Computed values

According to RPBE-D3//r²SCAN+rVV10, MeOH adsorbed on hydroxylated monoclinic HfO2(-111), with 2.3 terminal OH and 2.3 bridging OH per nm² (coverage 0.76 per nm², intact) (remark: not checked against measurements) has an electronic adsorption energy ΔE_ads, exothermic negative of -1.15 eV.